DFT results

[LAK on r²SCAN geometries] melt-quenched amorphous InGaZnO4 (quench rate 270 K/ps), H atom (of a hydroxyl; nearest O at 0.978 and 1.86 Å; its O has Zn at 2.06 Å (which has 4 O), In at 2.11 Å (5 O), Zn at 2.26 Å (5 O)) at interstitial H (charge +1; as a hydroxyl; nearest metals Zn at 2.2 Å, Ga at 2.4 Å, Zn at 2.6 Å, Zn at 2.7 Å and In at 2.7 Å) (remark: such values missed their lab check, which had only other elements; a learned potential made the glass): quadrupolar coupling C_Q(²H) = 0.247 MHz, EFG tensor asymmetry = 0.14